r²SCAN+rVV10 run on amorphous Sn38Zn35Ge27 oxide (remark: a learned potential made the glass) finished: density = 5.674 g cm⁻³, Young's modulus (Y) = 98.7 GPa, mean cationic coordination number ⟨CN⟩ = 4.97, mean bond length ⟨d⟩ = 1.979 Å, formation energy per atom (E_form) = -1.70 eV per atom
r²SCAN+rVV10 run on a-Sb40Te60 (remark: a learned potential made the glass) finished: density = 5.857 g cm⁻³, Young's modulus (Y) = 19.2 GPa, formation energy per atom (E_form) = 0.00550 eV per atom
a learned potential run on a-SiO2-La2O3 (molar ratio 91.9:8.1) finished: density = 2.801 g cm⁻³, number density = 65.38 atoms/nm³, mean cationic coordination number = 4.356
r2SCAN meta-GGA run on Co78Zr15B7 amorphous alloy (remark: a learned potential made the glass) finished: density = 8.260 g cm⁻³, CN_avg = 12.2, mean bond length ⟨d⟩ = 2.578 Å, formation energy per atom (E_form) = -0.0293 eV per atom
r²SCAN+rVV10 run on a-Si0.78Al0.22O0.52N0.92 (remark: a learned potential made the glass) finished: density = 2.891 g cm⁻³, Young's modulus (Y) = 189 GPa, mean cationic coordination number ⟨CN⟩ = 4.06, mean bond length ⟨d⟩ = 1.744 Å, formation energy per atom (E_form) = -1.72 eV per atom
r²SCAN+rVV10 run on a-Zr0.58Hf0.42O2 (remark: a learned potential made the glass) finished: density = 7.185 g cm⁻³, Young's modulus (Y) = 141 GPa, mean cationic coordination number ⟨CN⟩ = 6.55, mean bond length ⟨d⟩ = 2.129 Å, formation energy per atom (E_form) = -3.68 eV per atom
r²SCAN+rVV10 run on a-In2O3-Ga2O3-ZnO-Al2O3 (molar ratio 60.4:12.6:19.8:7.2) (remark: a learned potential made the glass) finished: density = 6.336 g cm⁻³, Young's modulus (Y) = 112 GPa, mean cationic coordination number ⟨CN⟩ = 5.23, mean bond length ⟨d⟩ = 2.089 Å, formation energy per atom (E_form) = -1.90 eV per atom
r²SCAN+rVV10 run on a-Hf0.55Zr0.45O1.58N0.28 (remark: a learned potential made the glass) finished: density = 7.852 g cm⁻³, Young's modulus (Y) = 143 GPa, mean cationic coordination number ⟨CN⟩ = 6.31, mean bond length ⟨d⟩ = 2.128 Å, formation energy per atom (E_form) = -3.36 eV per atom